{"compound": "Mn2Fe3Al3", "space_group": "Immm", "method": "r²SCAN", "volume [Å³ per atom]": 13.1}
{"compound": "VKSbI6", "space_group": "P312", "method": "r2SCAN+U+rVV10", "electrons per atom (filled shells, Sb 5p)": 2.4, "electrons per atom (filled shells, I 5p)": 5.4, "band centre from the valence band top (filled shells, I 5p) [eV]": -2.14}